Hf3TeSe6 [P21/m] was studied in r2SCAN+rVV10, where its formation energy equals -1.3 eV/atom.
Within GGA-PBE, Na4O(O2) [C2/m] is found to have a formation energy of -1.1 eV/atom.
Fe1 Mo2 O4 [I4$_1$/amd] was studied in r2SCAN+U, where its formation energy equals -1.8 eV/atom.
Within r²SCAN, Li6Zn5O8 [P1] is found to have a formation energy of -1.8 eV/atom.
Within r²SCAN, Li5Cu10Al2Si3 [C2/m] is found to have a formation energy of -0.2 eV/atom.
Within r2SCAN+rVV10, RbNa3Pd2C4 [P21/m] is found to have a formation energy of 0.0 eV/atom.
Within r²SCAN, B1 K1 O4 Si1 [P31c] is found to have a formation energy of -2.7 eV/atom.
Au1 Br1 Cs2 [P4/mmm] was studied in r2SCAN+rVV10, where its formation energy equals -1.2 eV/atom.